DFT (PBE) gives a vanadium atom occupying a Nb lattice site in NbO2 (niobium dioxide) in I4_1/a (site fraction 1/8) (remark: doubtful: the moment doesn't fit the electron count, so bands are partly filled on this k-mesh) a net spin magnetization integrated over the cell of 3.231 μB and a maximum site-projected spin moment of 2.040 μB.
LDA+U gives a neutral V_O center (site 1 of 4) in Mo2FeAgO8 in P2 (24-atom host supercell) (remark: not the ground state) a net spin magnetization integrated over the cell of 8 μB and a maximum site-projected spin moment of 3.817 μB.
DFT (PBEsol) predicts that a Fe_Cd center in CdCr2Se4 (cadmium chromium selenide) in I4_1/amd (site fraction 1/4) has a net spin magnetization integrated over the cell of 28 μB and a maximum site-projected spin moment of 3.109 μB.
DFT (PBEsol) gives a Se_N center (site 6 of 8) in ordered Sn0.5Si2.5N4 in Pm (site fraction 1/16) a net spin magnetization integrated over the cell of 0.989 μB and a maximum site-projected spin moment of 0.274 μB.
r2SCAN+D3(BJ) gives an In_Hf center in TiHf2S6 in P-3m1 (In doping level: 25%) (remark: doubtful) a net spin magnetization integrated over the cell of 0.168 μB and a maximum site-projected spin moment of 0.034 μB.
RPBE gives a neutral V_Sr center (12-fold site) in Cu2Sc2Sr3O5S2 in I4/mmm (28-atom host supercell) (remark: doubtful) a net spin magnetization integrated over the cell of 0.367 μB and a maximum site-projected spin moment of 0.039 μB.
vdW-DF2 predicts that a neutral V_La center (site 1 of 3) in YLa3O6 in P3m1 (40-atom host supercell) (remark: doubtful: the moment doesn't fit the electron count, so bands are partly filled on this k-mesh) has a net spin magnetization integrated over the cell of 1.607 μB and a maximum site-projected spin moment of 0.200 μB.
DFT (PBEsol) gives a Ge_Ga center in AlGaO3 in R32 (site fraction 1/8) a net spin magnetization integrated over the cell of 0.925 μB and a maximum site-projected spin moment of 0.309 μB.
vdW-DF2 gives a N_O center in cubic perovskite BZO (N doping level: 16.7%) a net spin magnetization integrated over the cell of 1 μB and a maximum site-projected spin moment of 0.821 μB.
r2SCAN+D3(BJ)-ATM predicts that a Br_S center (site 3 of 3) in ZrS3 (zirconium trisulfide) in P2_1/m (+2% (001) epitaxial strain, dopant fraction 1/24) (remark: doubtful) has a net spin magnetization integrated over the cell of 0.333 μB and a maximum site-projected spin moment of 0.165 μB.
DFT (PBEsol) predicts that a neutral F_i center in LiIO3 (lithium iodate) in P3 (30-atom host supercell) (remark: doubtful) has a net spin magnetization integrated over the cell of 0.497 μB and a maximum site-projected spin moment of 0.066 μB.
DFT (PBE) predicts that Ge substituting for Fe in TiFeO3 in R3c (1 in 8) has a net spin magnetization integrated over the cell of 4.006 μB and a maximum site-projected spin moment of 3.333 μB.
DFT (PBE) predicts that a neutral v_Li center (6-fold site) in V3MnLi2O8 in R3 (28-atom host supercell) has a net spin magnetization integrated over the cell of 15 μB and a maximum site-projected spin moment of 4.104 μB.
PBE+U gives Sn substituting for In in LiInTi2O6 in R3 (1 in 4) a net spin magnetization integrated over the cell of 0.993 μB and a maximum site-projected spin moment of 0.205 μB.
r2SCAN+rVV10 predicts that a Sb_Zn center (site 2 of 2) in ordered Mg0.25Zn0.75Te in Pmm2 (site fraction 1/12) has a net spin magnetization integrated over the cell of 1 μB and a maximum site-projected spin moment of 0.284 μB.
DFT (PBEsol) gives a neutral F_i center in RhKRbF6 in F-43m (36-atom host supercell) a net spin magnetization integrated over the cell of 5 μB and a maximum site-projected spin moment of 0.768 μB.
PBE+D2 predicts that a N_O center (site 4 of 4) in ordered Ge0.25Si0.75O2 in P2/m (N doping level: 12.5%) has a net spin magnetization integrated over the cell of 1 μB and a maximum site-projected spin moment of 0.576 μB.
BLYP gives a neutral S_Pb center in galena (lead sulphide) (32-atom host supercell) (remark: doubtful) a net spin magnetization integrated over the cell of 2 μB.
DFT (PBEsol) predicts that a Zn_Li center (site 2 of 3) in NbLi5O5 in C2/m (site fraction 1/15) (remark: doubtful) has a net spin magnetization integrated over the cell of 0.294 μB and a maximum site-projected spin moment of 0.086 μB.
WC predicts that a neutral Ca vacancy in CaCN2 in C2/m (under -0.5% of biaxial strain in the (0001) plane, 32-atom cell) (remark: doubtful: the moment doesn't fit the electron count, so bands are partly filled on this k-mesh) has a net spin magnetization integrated over the cell of 1.5 μB and a maximum site-projected spin moment of 0.139 μB.
revPBE predicts that a neutral B interstitial in CsRbB2C14 in Cm (36-atom cell) has a net spin magnetization integrated over the cell of 1 μB and a maximum site-projected spin moment of 0.752 μB.
revPBE+D3(BJ) predicts that Ba substituting for K in RbKH2 in R-3m (1 in 7) (remark: doubtful: the moment doesn't fit the electron count, so bands are partly filled on this k-mesh) has a net spin magnetization integrated over the cell of 0.860 μB and a maximum site-projected spin moment of 0.366 μB.
rVV10 predicts that a Nb_W center in ordered W0.5Mo0.5O3 in Pm (site fraction 1/4) (remark: doubtful) has a net spin magnetization integrated over the cell of 0.329 μB and a maximum site-projected spin moment of 0.029 μB.
PBE+D3(BJ) gives a Pb_In center in Ga3InTeSe3 in P3m1 (site fraction 1/4) (remark: doubtful: the moment doesn't fit the electron count, so bands are partly filled on this k-mesh) a net spin magnetization integrated over the cell of 0.556 μB and a maximum site-projected spin moment of 0.084 μB.